Computed values

Mn3Se2 in P4mm by DFT (PBEsol) -> electronic DOS in a window of about ±0.2 eV centered on the Fermi energy 0.764 states/eV per atom, DOS spin polarization near EF -30.06 %, maximum local spin moment 2.490 μB
InAs in Pmmn by PBE+D3(BJ) (remark: doubtful: it includes the strain energy of another functional's geometry) -> E − EZB 179.9 meV per atom
α-BFO, at 10 GPa by PBE0 -> magnetic moment 0.00 μ_B/atom [experiment: BiFeO3 (perovskite): saturation moment per atom 0.01 μB (in a saturating field, 5 K, weak ferromagnetism of canted antiferromagnet, epitaxial film, SQUID magnetometry)]
tantalum monophosphide in I41md by DFT (PBE) -> shear modulus (VRH average) 120.8 GPa, E_VRH 302.9 GPa, elastic stiffness c11 356.8 GPa, elastic stiffness c12 161.5 GPa, elastic stiffness c13 132.2 GPa, elastic stiffness c33 294.6 GPa